Simulation summary

1. BeInVF6 (P1): r2SCAN+U+rVV10 magnitude of C<sub>Q</sub>(In) 159 MHz, highest In NQR frequency 26.2 MHz, EFG tensor eigenvalue V<sub>zz</sub> for V -7.23 ×10²¹ V/m², η of the EFG at V 0.29, magnitude of C<sub>Q</sub>(V) 9.09 MHz, highest V NQR frequency 1.93 MHz